[DFT-PBE] Ce-Ir compound CeIr3 (space group Pm-3m): D_calc = 17.52 g cm⁻³, formation energy ΔEcp relative to the most competing phases = 79 meV per atom, cohesive energy (E_coh) = 7.12 eV atom⁻¹, density of states at the Fermi energy = 0.70 per eV per atom
[LDA against the same mixture] cadmium tin sulfide Cd2SnS4 (space group Imma), compare: mixture: formation energy with respect to competing phases (LDA) = 31 meV per atom